Formula & Symmetry & Case & experimental value & Theory & Result \\
\hline
LaNiCd & P-62m & - & - & r²SCAN & D$_{calc}$ 7.79 g/cm^3; decomposition energy ΔE$_{d}$ (compound minus competing phases) 35 meV atom⁻¹; cohesive energy E$_{c}$ 3.54 eV/atom; total DOS at the Fermi energy 0.75 per eV per atom \\
manganese aluminum germanide & Fdd2 & - & MnAlGe (Cu2Sb type, P4/nmm): saturation moment per atom 0.567 μB & r²SCAN & magnetization M 0.00 Bohr magnetons per atom \\
NaCd$_{2}$InTe$_{4}$ & I-42m & - & - & r2SCAN+rVV10, harmonic & r2SCAN wavenumber of the lowest Γ-point optical phonon (negative when imaginary) 30 cm-1; r2SCAN maximum zone-center phonon frequency without the nonanalytic correction 189 cm-1; r2SCAN frequency of the softest cell-doubling mode (imaginary shown as negative) 23 cm-1; frequency of the most unstable phonon mode from r2SCAN (negative, or 0 if all modes are stable) 0 cm-1; r²SCAN maximum phonon frequency ω$_{max}$ 198 cm-1; centre of gravity of the r²SCAN vibrational density of states 107 cm-1 \\
Pt2HfSi & Cmcm & compare: mixture & - & BEEF-vdW & BEEF-vdW formation energy -0.973 eV/atom; standard deviation σ$_{BEEF}$ of the formation energy E$_{f}$ 0.156 eV/atom; ensemble spread of the energy of decomposition into competing phases 32 meV atom⁻¹; fraction of the ensemble in which it is lower in energy than the mixture of competing phases 20 % \\